Calculated properties

According to LAK on r²SCAN geometries, a Zn atom (neighbours O at 1.96, 1.97, 1.97 and 2.38 Å; nearest metal In at 3.04 Å; 2.77 Å from the defect) at an O vacancy (charge +2; the missing O was bonded to 1 Ga and 2 Zn; nearest metals Zn at 2.2 Å, Ga at 2.5 Å, Zn at 2.8 Å, Ga at 3.1 Å and Ga at 3.5 Å) in InGaZnO4 with an amorphous structure (remark: such values missed their lab check; a learned potential made the glass) has a C_Q (e²qQ/h) of ⁶⁷Zn of 46.3 MHz and an EFG asymmetry parameter η of 0.30.